Simulation summary

Task: estimate the PBEsol result for alpha-ditantalum carbide (space group P-3m1) (structure optimized with r2SCAN).
Answer: areal ballistic conductance for transport normal to the (0001) plane 0.347 ×10¹⁵ S/m², areal ballistic conductance for transport normal to the (10-10) plane 0.314 ×10¹⁵ S/m², areal ballistic conductance for transport normal to the (11-20) plane 0.311 ×10¹⁵ S/m² and areal ballistic conductance for transport normal to the (10-11) plane 0.330 ×10¹⁵ S/m²